Simulation summary

## low quartz (O2Si), point defect Si_i, charge +4, C1 symmetry, local vibrational mode: the only one found about its light atoms, mostly of atoms other than the defect's Si, in a phonon gap
RPBE at r2SCAN's lattice results
remark: its lab check passed, but had no case like this; further local modes may be missing
harm. freq.: 885 1/cm

## Si(100)-(2×1), with one H on each dimer atom, band of the symmetric C-H stretch of CH3 bonded to Si (3 modes per cell) at the reacting site after the step Si-H* + SiMe3(NMe2) → Si-SiMe3* + HNMe2, 1.2 nm² cell
rev-vdW-DF2 results
remark: the product may have lower forms
intensity-weighted harmonic frequency ΣI_iω_i/ΣI_i: 2928 1/cm

## amorphous Si3N4 with 4.3 NH2 and 4.3 NH per nm², band of the symmetric N-H stretch of hydrogen-bonded NH2 bonded to Si (mixed with the antisymmetric N-H stretch of weakly hydrogen-bonded NH2 bonded to Si; one mode per cell), 1.2 nm² cell
r2SCAN+rVV10 results
remark: such values missed their lab check in r2SCAN+rVV10; one small patch, and a learned potential made the glass
harm. freq.: 3522 1/cm
ν̃_harm with H replaced by ²H: 2546 1/cm

## monoclinic HfO2, (Si_Hf + N_i) complex, charge -1, at a 4-fold site of O, C1 symmetry, local vibrational mode: the highest of 4, mainly a stretch of O-N
RPBE at r2SCAN's lattice results
remark: its lab check passed, but had no case like this
harm. freq.: 956 1/cm